Sc4SnSe3 (space group Cmmm), -1.5% biaxial strain in the (010) plane | r²SCAN | density of states within about 0.2 eV of the Fermi level: 0.436 states/eV per atom | energy relative to the unstrained cell: 6.442 meV/atom | mean in-plane stress, positive in tension: -3.321 GPa
V2Fe (space group I4/mmm) | rMS-RPBEl (remark: doubtful) | computed band gap: 0.00 eV
C31H19N3 (space group Cc), at 1.5 GPa | r2SCAN+D3(BJ) | mean electron effective mass: 4.88 electron masses
KInO2 (space group R-3m), on the lattice of AgInO2 | GGA-PBEsol | computed smallest direct gap: 1.332 eV
CoMoSe4 (space group P2/c) | GGA-PBEsol | mean distance from the Co site to its 6 nearest neighbours: 2.346 Å
TiFe4In (space group F-43m) | GGA-PBEsol (remark: doubtful) | bulk modulus: 178 GPa
Pd6Se (space group R-3m), -1% uniaxial strain along [1-100] | r²SCAN | lattice constant a: 4.410 Å | lattice constant c: 18.99 Å | density: 11.07 g/cm³ | mean distance to the nearest neighbour: 2.629 Å | shortest distance from Pd to its first shell of neighbours: 2.556 Å | longest distance from Pd to its first shell of neighbours: 3.203 Å
CrIr2 (space group Cm) | GGA-PBEsol | computed band gap: 0.00 eV
Ti5TaRu6 (space group Cmmm) | PET-OMat-S (machine-learned potential) | formation energy: -0.69 eV per atom
Lu3Cu3SeS5 (space group P31m) | PET-OMat-S (machine-learned potential) | formation energy: -1.35 eV per atom
Cs2BaClI3 (space group Immm) | BEEF-vdW | formation energy: -2.02 eV per atom
Zn7CuO8 (space group P4/mmm) | r²SCAN | formation energy: -1.41 eV per atom
AgAuNiIn (space group P3m1) | rev-vdW-DF2 | formation energy: 0.11 eV per atom
Ru6Sn5P (space group Immm) | GGA-PBEsol | density of states within about 0.4 eV of the Fermi level: 0.607 states/eV per atom | shear modulus (Hill average): 57.99 GPa | Young's modulus (Hill average): 158.7 GPa | Poisson's ratio (Hill average): 0.368 | longitudinal speed of sound in a polycrystal: 5.070 km/s | transverse speed of sound in a polycrystal: 2.314 km/s
Ba4Al (space group I4/m) | PET-OMAD-S (machine-learned potential) | elastic constant C44: 11.03 GPa | Poisson's ratio (Hill average): 0.201
CrAg2 (space group Cmcm) | r²SCAN (remark: not the ground state) | density: 8.604 g/cm³ | mean distance to the nearest neighbour: 2.866 Å | lattice constant a: 3.996 Å | lattice constant b: 12.44 Å | lattice constant c: 4.157 Å | mean distance from the Ag site to its 12 nearest neighbours: 2.899 Å